DFT-PBEsol predicts that Al1 Mo6 Pt1 (space group P-4m2, tetragonal) (-3% [100] uniaxial strain) has a calculated band gap of 0.0 eV.